Computed values

1. LaPdGeN (space group P4/nmm): DFT-PBEsol electronic density of states near the Fermi level (within about 0.2 eV) 0.383 states/eV per atom, GH 51.09 GPa, modulus of elasticity (Hill average) 135.8 GPa, C11 156.6 GPa, C12 112.3 GPa, C13 104.3 GPa
2. AlB2P3 (space group P3m1), Si substituting for B (Si(B)) (site 4 of 4), 8.33% Si substitution: DFT-HSE06 theoretical maximum bandgap in the neighbourhood of the Fermi energy 0.591 eV, theoretical electronic gap between occupied and empty levels 0.000 eV